Computed values

- cubic strontium titanate (100) on orthorhombic OsAs2 (101): r²SCAN+rVV10 work per unit area to separate the interface into two free surfaces 1.13 J m⁻², smallest cross-interface atomic separation 1.90 Å, interface dipole barrier -0.78 eV
- P4/mbm YB4(100) on P63/mmc SrIn2P2(0001): r²SCAN+rVV10 (remark: this method failed a lab check: work of separation) work per unit area to separate the interface into two free surfaces 2.46 J m⁻²